beta-Ga$_{2}$O$_{3}$ in C2/m, (Fe$_{\mathrm{Ga}}$–H$_{\mathrm{i}}$) defect complex, at the Ga site with 6 O neighbors (average distance 2.00 Å), spin moment 4 μB in the +2 charge state and 5 μB in the +1 charge state | HSE06 hybrid DFT (remark: the pair isn't bound at some charges; the host also self-traps holes; such barriers missed their lab check, and real ones can be far lower) | hole capture barrier E$_{b}$ (classical, CCD, initial charge state q = +1): 0.13 eV
4H-SiC in P63mc, As on Si's site next to interstitial H, on the quasi-cubic site of Si, net spin 1 μB at charge +1 and 0 μB at charge 0, in a metastable form at charge 0 | HSE06 hybrid DFT (remark: one charge is never the lowest (negative U); such barriers missed their lab check, and real ones can be far lower) | classical thermal barrier for electron capture from the 1D configuration-coordinate model, starting charge state +1: 0.80 eV | Marcus activation energy for electron capture by the defect in charge state +1: 0.59 eV | hole capture barrier E$_{b}$ (classical, CCD, initial charge state q = 0): 0.26 eV | Marcus hole-capture barrier, q = 0: 0.21 eV
baddeleyite (ZrO$_{2}$), Ag$_{\mathrm{Zr}}$ center, net spin moment: 1 μB for charge 0, 0 μB for charge -1 | DD-r2SCAN (remark: one charge is never the lowest (negative U); the same atoms are lower as another defect; such barriers missed their lab check, and real ones can be far lower) | classical thermal barrier for electron capture from the 1D configuration-coordinate model, starting charge state 0: 2.09 eV | Marcus activation energy for electron capture by the defect in charge state 0: 1.72 eV
corundum (Al$_{2}$O$_{3}$), Co$_{\mathrm{Al}}$ center, net spin moment: 3 μB for charge -1, 2 μB for charge -2 | DD-r2SCAN (remark: such barriers missed their lab check, and real ones can be far lower) | classical thermal barrier for electron capture from the 1D configuration-coordinate model, starting charge state -1: 0.19 eV | Marcus activation energy for electron capture by the defect in charge state -1: 0.17 eV
monoclinic HfO$_{2}$, (Sr$_{\mathrm{Hf}}$–V$_{\mathrm{O}}$) defect complex, at the O site with 3 Hf neighbors (average distance 2.08 Å), spin moment 1 μB in the +1 charge state and 0 μB in the 0 charge state | HSE06 hybrid DFT (remark: one charge is never the lowest (negative U); the host also self-traps holes; from an extrapolated curve; such barriers missed their lab check, and real ones can be far lower) | hole capture barrier E$_{b}$ (classical, CCD, initial charge state q = 0): 0.10 eV | Marcus hole-capture barrier, q = 0: 0.12 eV
ordered Hf$_{0.5}$Zr$_{0.5}$O$_{2}$ in Pc, (Ta$_{\mathrm{Hf}}$–H$_{\mathrm{i}}$) defect complex, N↑ − N↓ equivalent to 1 μB at q = +1 and 0 μB at q = 0, higher-lying local minimum at q = +1 | HISS (remark: one charge is never the lowest (negative U); a lower electronic state was found; one vibration describes it poorly; such barriers missed their lab check, and real ones can be far lower) | classical thermal barrier for electron capture from the 1D configuration-coordinate model, starting charge state +1: 0.21 eV | Marcus activation energy for electron capture by the defect in charge state +1: 0.01 eV
cubic In$_{2}$O$_{3}$, Se$_{\mathrm{O}}$ center, net spin moment: 0 μB for charge +2, 1 μB for charge +1 | HISS (remark: one charge is never the lowest (negative U); the host also self-traps holes; such barriers missed their lab check, and real ones can be far lower) | hole capture barrier E$_{b}$ (classical, CCD, initial charge state q = +1): 0.04 eV
GaN, (Ca$_{\mathrm{Ga}}$–V$_{\mathrm{Ga}}$) defect complex, net spin moment: 0 μB for charge 0, 1 μB for charge -1 | HISS (remark: a lower electronic state was found; from an extrapolated curve; such barriers missed their lab check, and real ones can be far lower) | classical thermal barrier for electron capture from the 1D configuration-coordinate model, starting charge state 0: 0.21 eV | hole capture barrier E$_{b}$ (classical, CCD, initial charge state q = -1): 0.23 eV
zinc-blende GaAs in F-43m, As on Ga's site next to a vacancy of Ga, net spin 0 μB at charge -1 and 1 μB at charge -2 | HISS (remark: such barriers missed their lab check, and real ones can be far lower) | classical thermal barrier for electron capture from the 1D configuration-coordinate model, starting charge state -1: 0.01 eV | Marcus activation energy for electron capture by the defect in charge state -1: 0.01 eV | Marcus hole-capture barrier, q = -2: 2.15 eV
Si, (Pt$_{\mathrm{Si}}$–C$_{\mathrm{i}}$) defect complex, N↑ − N↓ equivalent to 1 μB at q = +1 and 0 μB at q = 0, higher-lying local minimum at q = +1 | HSE06 hybrid DFT (remark: the same atoms are lower as another defect; the spin is unsure; from an extrapolated curve; such barriers missed their lab check, and real ones can be far lower) | hole capture barrier E$_{b}$ (classical, CCD, initial charge state q = 0): 0.00 eV
tetragonal SrTiO3 in I4/mcm, Ru on Ti's site, net spin 2 μB at charge 0 and 1 μB at charge -1 | r2SCAN meta-GGA (remark: depends on the cell's size; may include a distortion of the host itself; such barriers missed their lab check, and real ones can be far lower) | classical thermal barrier for electron capture from the 1D configuration-coordinate model, starting charge state 0: 0.00 eV | Marcus activation energy for electron capture by the defect in charge state 0: 0.00 eV | Marcus hole-capture barrier, q = -1: 0.47 eV
InP, Pd$_{\mathrm{In}}$ center, net spin moment: 2 μB for charge -1, 1 μB for charge -2 | r2SCAN meta-GGA (remark: the spin is unsure; one charge would lose its carrier to a band; such barriers missed their lab check, and real ones can be far lower) | classical thermal barrier for electron capture from the 1D configuration-coordinate model, starting charge state -1: 0.04 eV | Marcus activation energy for electron capture by the defect in charge state -1: 0.04 eV | Marcus hole-capture barrier, q = -2: 1.31 eV